LAK on r2SCAN geometries predicts that an In atom (bonded to 5 O; 3.92 Å from the defect) at interstitial H (charge +1; as a hydroxyl; nearest metals Zn at 2.2 Å, In at 2.5 Å, In at 2.6 Å, Ga at 2.6 Å and In at 2.7 Å) in amorphous-phase InGaZnO4 (remark: such values missed their lab check, which had only other elements; a learned potential made the glass) has an indium-115 quadrupolar coupling C_Q of 236 MHz.